{"compound": "InGaZnO₄ with an amorphous structure", "system": "Zn atom (bonded to 4 O; 2.77 Å from the defect) at an O vacancy (charge +2; the missing O was bonded to 1 Ga and 2 Zn; nearest metals Zn at 1.9 Å, Ga at 2.1 Å, Zn at 2.6 Å, Zn at 2.8 Å and Zn at 3.3 Å)", "method": "DFT (r2SCAN)", "remark": "not checked against measurements; a learned potential made the glass; without the cell's charged background, about 0.2 eV higher per unit of positive charge; with the core hole its sign may differ", "Zn 1s binding energy shift without final-state effects, relative to the Zn average in the defect-free film [eV]": 0.18, "initial-state contribution to the Zn 1s binding energy shift, referenced to the same atom with no defect present [eV]": 0.25}